Relaxed structures from a DFT study of Ga on P's site at the In core of the 90° Shockley partial in InP (F-43m)

They can include metastable forms and reference structures, such as a clean host or a free molecule. Learned potentials proposed many of the starting structures, and made any amorphous part.

The defect in the dipole's cell (GaIn288P287, charge +3, net moment 1 μB), relaxed in r2SCAN:
576
Lattice="20.4103 -20.5032 0.021 22.9027 20.5032 -0.0398 0 0 16.707" pbc="T T T"
In 25.909 -13.216 0.013
P 11.42 -10.69 0.009
P 25.882 -10.669 0.007
In 21.089 -9.824 0.006
In 28.278 -9.812 0.011
P 21.132 -7.264 0.011
P 28.301 -7.262 0.013
In 16.323 -6.39 0.01
In 23.542 -6.401 0.01
In 30.698 -6.418 0.031
P 30.777 -3.856 0.014
P 37.696 -3.92 -0.004
P 16.448 -3.825 0.026
P 23.682 -3.841 0.008
In 18.906 -2.982 0.018
In 26.089 -2.96 0
In 21.699 0.437 0.01
P 36.89 2.934 -0.015
P 22.05 2.981 0.008
P 15.023 3.122 0.014
In 17.405 3.921 0.018
In 24.476 3.855 -0.003
In 10.292 3.975 0.006
P 31.884 6.345 0.032
P 24.59 6.41 -0.001
P 17.447 6.458 0.018
In 27.013 7.249 -0.001
In 34.309 7.228 -0.017
In 12.672 7.299 -0.005
In 19.843 7.292 0.005
P 12.653 9.827 -0.001
P 19.842 9.839 0.008
P 27.047 9.811 -0.011
In 15.051 10.653 0.043
In 22.239 10.693 -0.01
In 29.466 10.653 -0.002
P 29.433 13.221 -0.031
P 22.181 13.251 -0.021
In 17.396 14.038 -0.003
P 19.262 -0.438 0.053
In 31.867 3.766 0.109
P 15.007 13.196 0.095
In 14.576 0.614 0.164
In 33.182 -3.079 0.29
P 33.935 -0.61 0.896
In 12.053 0.602 1.312
P 36.011 -0.625 1.732
In 12.656 -6.321 2.047
P 12.711 -3.712 1.982
P 30.038 -0.497 2.009
In 25.358 0.44 2.001
In 40.877 0.449 2.014
P 11.464 3.042 2.032
P 20.845 16.647 2.047
In 23.231 17.51 2.032
P 22.888 20.062 2.006
P 17.646 -17.507 2.075
In 20.054 -16.649 2.077
P 19.924 -14.097 2.083
P 27.111 -14.09 2.088
In 15.031 -13.274 2.09
In 22.325 -13.242 2.086
P 15.036 -10.69 2.089
P 22.289 -10.687 2.089
P 29.454 -10.667 2.098
In 31.861 -9.872 2.102
In 10.212 -9.809 2.101
In 17.461 -9.827 2.094
In 24.686 -9.823 2.094
P 17.509 -7.256 2.105
P 24.718 -7.271 2.094
P 31.843 -7.342 2.102
P 10.224 -7.218 2.083
In 19.939 -6.408 2.1
In 27.115 -6.417 2.094
P 5.199 -3.852 2.074
P 27.218 -3.862 2.084
P 20.08 -3.846 2.111
In 36.514 -3.136 2.099
In 7.611 -2.984 2.075
In 22.51 -2.975 2.093
In 29.614 -3.036 2.098
In 15.241 -2.915 2.095
P 7.25 -0.429 2.135
P 22.907 -0.433 2.074
In 4.792 0.427 2.084
P 4.434 2.971 2.059
P 18.482 2.979 2.114
P 25.695 2.984 2.07
In 35.549 3.71 2.072
In 20.888 3.849 2.102
In 28.155 3.811 2.074
In 6.801 3.868 2.071
In 13.812 3.992 2.064
P 35.512 6.307 2.06
P 20.995 6.405 2.096
P 28.236 6.377 2.08
P 13.85 6.512 2.095
In 30.672 7.213 2.125
In 9.073 7.305 2.071
In 16.263 7.291 2.107
In 23.4 7.27 2.089
P 16.25 9.829 2.125
P 23.428 9.829 2.081
P 30.699 9.796 2.086
In 18.645 10.676 2.098
In 25.838 10.676 2.075
P 18.589 13.225 2.095
P 25.797 13.24 2.059
In 20.975 14.09 2.071
In 28.21 14.085 2.055
In 34.225 -6.522 2.229
P 15.698 -0.391 2.238
In 18.14 0.434 2.174
P 33.036 2.878 2.247
P 34.163 -3.988 2.413
In 32.345 0.413 2.647
Ga 11.424 -0.286 3.722
P 39.583 -0.434 4.029
In 28.812 0.423 4.042
In 37.095 0.428 3.978
In 11.419 -3.009 4.098
P 3.579 -0.464 4.126
P 26.422 -0.442 4.139
In 1.163 0.435 4.124
In 8.647 0.495 4.12
P 8 3.001 4.141
P 36.863 2.97 4.139
In 39.302 3.838 4.116
In 10.332 3.954 4.132
P 10.287 6.485 4.149
P 29.461 13.251 4.143
In 24.574 14.082 4.147
P 24.441 16.64 4.124
In 19.643 17.53 4.123
P 21.255 -17.52 4.163
In 23.648 -16.658 4.165
P 16.283 -14.104 4.171
P 23.521 -14.109 4.172
In 18.702 -13.247 4.169
In 25.908 -13.245 4.174
P 11.42 -10.701 4.184
P 18.678 -10.687 4.175
P 25.86 -10.7 4.18
In 28.248 -9.852 4.183
In 13.829 -9.786 4.169
In 21.091 -9.833 4.177
P 21.135 -7.275 4.182
P 28.246 -7.318 4.185
P 13.855 -7.193 4.155
In 30.657 -6.579 4.196
In 8.978 -6.373 4.171
In 16.305 -6.37 4.188
In 23.542 -6.409 4.181
P 30.635 -4.061 4.171
P 23.675 -3.853 4.178
P 37.708 -3.894 4.2
P 8.935 -3.779 4.156
P 16.409 -3.8 4.203
In 3.938 -3.013 4.159
In 18.884 -2.974 4.194
In 26.081 -2.989 4.171
In 21.744 0.433 4.187
P 29.35 2.939 4.185
P 14.891 3.046 4.164
P 22.07 2.979 4.179
In 24.493 3.845 4.162
In 17.316 3.855 4.191
P 31.878 6.337 4.237
P 17.406 6.409 4.198
P 24.603 6.405 4.169
In 34.309 7.213 4.155
In 12.674 7.331 4.184
In 19.809 7.259 4.183
In 27.023 7.254 4.165
P 19.828 9.812 4.182
P 27.058 9.821 4.16
P 12.647 9.858 4.186
In 15.06 10.639 4.221
In 22.225 10.676 4.171
In 29.479 10.673 4.166
P 22.174 13.234 4.159
In 17.398 14.056 4.188
P 19.295 -0.437 4.254
In 14.371 0.531 4.26
In 31.848 3.759 4.33
P 15.028 13.173 4.27
In 32.921 -3.115 4.492
P 32.242 -0.63 5.129
P 30.163 -0.63 5.952
P 36.129 -0.497 6.124
P 7.227 -0.42 6.103
In 40.824 0.437 6.122
In 11.496 0.648 6.141
P 22.859 20.066 6.147
P 17.618 -17.515 6.247
In 20.034 -16.658 6.247
P 5.202 -3.857 6.243
P 12.691 -3.708 6.24
In 29.576 -3.122 6.245
In 7.607 -2.967 6.235
In 4.788 0.43 6.168
P 4.44 2.974 6.222
In 28.121 3.841 6.246
In 6.809 3.872 6.216
P 35.562 6.396 6.245
In 9.076 7.308 6.232
In 25.841 10.67 6.249
P 25.8 13.234 6.234
In 20.976 14.098 6.243
In 28.212 14.081 6.23
P 20.838 16.656 6.215
In 23.224 17.516 6.207
P 19.912 -14.103 6.26
P 27.114 -14.086 6.257
In 15.074 -13.227 6.261
In 22.316 -13.249 6.259
P 15.052 -10.657 6.254
P 22.281 -10.694 6.268
P 29.456 -10.661 6.27
In 10.213 -9.811 6.273
In 17.478 -9.817 6.262
In 24.678 -9.832 6.267
In 31.858 -9.849 6.3
P 17.522 -7.254 6.261
P 24.705 -7.281 6.273
P 31.844 -7.317 6.307
P 10.222 -7.219 6.261
In 19.949 -6.408 6.269
In 27.104 -6.445 6.277
In 12.65 -6.321 6.253
P 20.089 -3.851 6.269
P 27.182 -3.894 6.271
In 22.516 -2.981 6.268
In 36.508 -3.042 6.272
In 15.207 -2.903 6.293
P 22.908 -0.44 6.273
In 18.036 0.442 6.306
In 25.326 0.453 6.254
P 18.471 2.978 6.274
P 25.676 2.994 6.261
P 11.467 3.167 6.276
In 20.886 3.842 6.262
In 35.646 3.836 6.27
In 13.872 3.977 6.283
P 20.995 6.401 6.268
P 28.226 6.4 6.261
P 13.854 6.502 6.271
In 30.659 7.24 6.303
In 16.263 7.293 6.291
In 23.402 7.263 6.256
P 16.251 9.831 6.31
P 23.43 9.823 6.256
P 30.695 9.814 6.262
In 18.648 10.668 6.272
P 18.597 13.215 6.267
In 34.238 -6.512 6.373
P 15.526 -0.346 6.39
P 33.224 2.938 6.427
P 34.19 -3.972 6.487
In 33.846 0.464 6.815
P 10.582 -0.471 8.217
In 29.112 0.432 8.194
In 37.368 0.403 8.158
P 21.251 -17.522 8.33
In 23.643 -16.657 8.322
P 23.528 -14.103 8.343
In 25.91 -13.214 8.332
In 13.837 -9.804 8.347
P 13.878 -7.22 8.327
In 8.948 -6.413 8.347
In 16.323 -6.393 8.348
P 8.863 -3.845 8.328
P 16.45 -3.829 8.338
In 3.957 -3.005 8.33
In 11.286 -2.969 8.284
P 3.595 -0.451 8.258
P 26.619 -0.433 8.266
P 39.76 -0.45 8.259
In 1.143 0.429 8.278
In 21.713 0.438 8.338
In 8.212 0.468 8.255
P 36.889 2.934 8.338
P 7.967 3.012 8.316
P 29.386 2.971 8.312
In 24.48 3.857 8.347
In 39.302 3.851 8.311
In 10.291 4.004 8.348
P 10.261 6.521 8.335
In 34.309 7.23 8.339
P 27.049 9.814 8.342
In 22.241 10.694 8.345
P 29.437 13.225 8.324
P 22.182 13.252 8.334
In 24.585 14.095 8.322
P 24.454 16.655 8.298
In 19.643 17.498 8.312
P 16.287 -14.093 8.352
In 18.704 -13.238 8.35
P 11.419 -10.688 8.367
P 18.676 -10.677 8.354
P 25.883 -10.667 8.352
In 21.09 -9.825 8.355
In 28.279 -9.811 8.36
P 21.133 -7.265 8.362
P 28.301 -7.261 8.366
In 23.543 -6.401 8.361
In 30.699 -6.417 8.385
P 30.777 -3.855 8.368
P 37.696 -3.917 8.35
P 23.683 -3.841 8.359
In 18.907 -2.984 8.357
In 26.091 -2.961 8.352
P 19.282 -0.441 8.353
P 22.056 2.983 8.355
P 15.024 3.126 8.366
In 17.404 3.924 8.372
P 31.884 6.346 8.388
P 24.593 6.412 8.351
P 17.45 6.461 8.376
In 12.67 7.313 8.358
In 19.846 7.294 8.36
In 27.015 7.251 8.352
P 12.653 9.84 8.357
P 19.844 9.842 8.363
In 15.053 10.66 8.398
In 29.468 10.657 8.351
P 15.009 13.201 8.449
In 17.397 14.041 8.351
In 31.867 3.767 8.463
In 33.183 -3.078 8.644
In 14.558 0.619 8.587
P 33.935 -0.609 9.252
In 12.075 0.685 9.89
P 36.011 -0.623 10.087
P 12.743 -3.717 10.32
In 25.362 0.442 10.349
P 22.892 20.065 10.343
P 17.645 -17.506 10.425
In 20.052 -16.647 10.422
P 19.923 -14.095 10.434
P 27.094 -14.056 10.429
In 15.033 -13.273 10.441
In 22.325 -13.239 10.43
P 15.037 -10.689 10.438
P 22.289 -10.685 10.44
In 17.463 -9.826 10.443
In 24.686 -9.823 10.441
P 17.509 -7.255 10.449
P 24.717 -7.27 10.447
P 10.232 -7.203 10.435
In 19.939 -6.407 10.449
In 27.114 -6.416 10.448
In 12.666 -6.316 10.397
P 5.207 -3.853 10.432
P 27.216 -3.861 10.439
In 7.634 -3.023 10.445
In 15.276 -2.951 10.427
In 22.511 -2.973 10.442
P 7.144 -0.47 10.363
P 30.035 -0.496 10.364
P 22.911 -0.43 10.414
In 4.68 0.427 10.372
In 40.878 0.449 10.363
P 4.407 2.977 10.405
P 25.699 2.987 10.422
P 11.474 3.111 10.384
In 35.55 3.71 10.426
In 28.158 3.815 10.427
In 6.753 3.915 10.357
In 13.843 4.01 10.419
P 35.513 6.307 10.414
P 21.004 6.411 10.45
P 28.239 6.382 10.433
In 9.064 7.319 10.421
In 23.407 7.275 10.443
P 23.433 9.833 10.436
P 30.703 9.804 10.44
In 25.843 10.679 10.43
P 18.59 13.229 10.449
P 25.802 13.242 10.414
In 20.976 14.093 10.425
In 28.215 14.085 10.413
P 20.844 16.649 10.402
In 23.229 17.512 10.385
P 29.45 -10.655 10.455
In 31.859 -9.866 10.459
In 10.214 -9.796 10.457
P 31.842 -7.337 10.458
P 20.08 -3.844 10.454
In 36.514 -3.134 10.453
In 29.613 -3.035 10.452
P 15.849 -0.448 10.514
In 18.244 0.437 10.494
P 18.504 2.986 10.46
In 20.905 3.856 10.453
P 13.858 6.526 10.456
In 30.674 7.22 10.479
In 16.271 7.301 10.463
P 16.254 9.837 10.48
In 18.648 10.68 10.453
In 34.225 -6.52 10.584
P 33.036 2.878 10.601
P 34.163 -3.985 10.768
In 32.343 0.413 11.001
P 12.136 -0.384 12.285
In 37.1 0.428 12.332
P 39.59 -0.431 12.384
In 28.808 0.424 12.397
P 21.241 -17.521 12.516
In 23.626 -16.649 12.515
P 16.285 -14.103 12.523
P 23.51 -14.103 12.525
In 18.704 -13.245 12.523
In 25.892 -13.233 12.526
P 11.422 -10.698 12.537
P 18.677 -10.683 12.529
P 25.855 -10.691 12.534
In 13.833 -9.789 12.52
In 21.091 -9.83 12.531
In 28.245 -9.848 12.542
P 21.131 -7.27 12.536
P 28.243 -7.315 12.541
P 13.862 -7.199 12.505
In 16.312 -6.38 12.541
In 23.54 -6.407 12.535
In 9.021 -6.309 12.525
P 30.633 -4.058 12.526
P 23.67 -3.85 12.532
P 9.049 -3.688 12.507
In 3.936 -3.016 12.511
In 18.898 -2.974 12.545
In 26.077 -2.986 12.525
In 11.59 -2.917 12.465
P 3.558 -0.463 12.472
P 26.415 -0.439 12.495
In 1.14 0.433 12.475
In 21.777 0.435 12.541
In 7.824 0.668 12.457
P 29.349 2.941 12.539
P 14.918 2.997 12.5
P 22.083 2.984 12.533
P 36.866 2.97 12.493
P 7.943 3.145 12.491
In 17.329 3.848 12.538
In 39.304 3.839 12.469
In 24.504 3.852 12.516
In 10.356 3.962 12.471
P 17.411 6.402 12.549
P 24.613 6.413 12.523
P 10.264 6.488 12.505
In 34.31 7.215 12.508
In 12.663 7.325 12.539
In 19.813 7.258 12.536
In 27.033 7.266 12.519
P 19.83 9.811 12.536
P 27.074 9.836 12.513
P 12.641 9.853 12.542
In 22.226 10.676 12.525
In 29.496 10.7 12.52
P 22.174 13.234 12.513
P 29.498 13.287 12.497
In 17.397 14.055 12.542
In 24.574 14.082 12.5
P 24.439 16.641 12.478
In 19.641 17.531 12.477
In 30.655 -6.576 12.551
P 37.707 -3.894 12.554
P 16.427 -3.812 12.554
P 19.339 -0.439 12.603
In 14.656 0.437 12.564
P 31.878 6.339 12.591
In 15.056 10.637 12.575
P 15.027 13.171 12.624
In 31.848 3.76 12.684
In 32.919 -3.115 12.847
P 32.24 -0.629 13.483
P 30.16 -0.629 14.306
In 11.369 0.681 14.385
P 36.13 -0.497 14.477
In 40.828 0.436 14.482
P 22.867 20.069 14.516
P 17.618 -17.515 14.603
In 20.033 -16.657 14.607
P 19.911 -14.102 14.616
P 27.095 -14.053 14.622
In 15.076 -13.228 14.615
In 22.314 -13.247 14.621
P 15.053 -10.657 14.609
P 22.279 -10.692 14.624
P 29.454 -10.662 14.628
In 10.215 -9.804 14.623
In 17.479 -9.814 14.619
In 24.677 -9.833 14.627
P 24.703 -7.281 14.628
P 10.229 -7.211 14.615
P 17.52 -7.25 14.624
In 19.948 -6.404 14.627
In 27.102 -6.443 14.633
In 12.666 -6.337 14.611
P 5.209 -3.855 14.591
P 27.179 -3.893 14.625
P 20.086 -3.846 14.632
P 12.739 -3.738 14.614
In 29.573 -3.121 14.599
In 7.634 -3.012 14.567
In 22.515 -2.978 14.626
In 36.508 -3.043 14.626
P 7.115 -0.46 14.561
P 22.903 -0.436 14.647
In 4.667 0.431 14.57
In 25.324 0.455 14.616
P 4.408 2.98 14.58
P 18.483 2.982 14.628
P 25.677 2.996 14.618
P 11.468 3.156 14.604
In 20.896 3.845 14.615
In 28.121 3.843 14.601
In 35.647 3.836 14.623
In 6.753 3.919 14.623
In 13.902 3.939 14.613
P 21 6.403 14.622
P 28.227 6.403 14.616
P 35.564 6.395 14.597
P 13.849 6.469 14.614
In 9.07 7.307 14.598
In 16.256 7.282 14.638
In 23.406 7.265 14.609
P 23.433 9.825 14.61
P 30.698 9.819 14.615
In 18.644 10.663 14.623
In 25.845 10.672 14.601
P 18.594 13.211 14.62
P 25.802 13.236 14.586
In 20.973 14.096 14.596
In 28.215 14.081 14.579
P 20.836 16.655 14.568
In 23.221 17.517 14.561
In 31.856 -9.849 14.655
P 31.843 -7.317 14.661
In 34.237 -6.513 14.727
In 15.247 -2.932 14.661
In 18.112 0.441 14.67
In 30.66 7.244 14.656
P 16.247 9.821 14.661
P 34.189 -3.973 14.84
P 15.636 -0.385 14.754
P 33.225 2.938 14.78
In 33.847 0.463 15.167
P 10.492 -0.532 16.364
In 29.111 0.432 16.549
In 37.369 0.403 16.512
In 11.286 -3.007 16.618
P 39.761 -0.451 16.616
P 26.618 -0.433 16.625
P 24.454 16.655 16.647
P 21.251 -17.523 16.691
In 23.642 -16.657 16.706
P 16.286 -14.093 16.707
P 23.527 -14.104 16.705
In 18.704 -13.238 16.708
P 18.675 -10.677 16.711
In 13.839 -9.809 16.705
P 13.881 -7.227 16.69
In 8.944 -6.425 16.704
P 8.856 -3.858 16.685
In 3.957 -3.004 16.684
P 3.6 -0.449 16.694
In 1.146 0.428 16.66
In 8.175 0.476 16.68
P 7.957 3.016 16.669
P 29.386 2.97 16.666
In 39.303 3.851 16.667
P 10.266 6.495 16.685
In 24.584 14.095 16.674
In 19.643 17.496 16.666
